Simulation summary

r²SCAN gives fluorite-type platinum dialuminide (space group Fm-3m, no. 225) a lowest optical phonon at the zone centre (negative if imaginary) of 238.0 cm⁻¹. SevenNet-0 (machine-learned potential) predicts that trigonal BaBiO6Pd (space group P312, no. 149) has a lowest optical phonon at the zone centre (negative if imaginary) of 87.80 cm⁻¹.